Calculated properties

At the GGA-PBEsol level, tetragonal Al2 Co1 Ru1 (No. 123) (at 9 GPa) (remark: without LO-TO splitting) shows a highest optical phonon frequency at Γ of 414 cm^-1.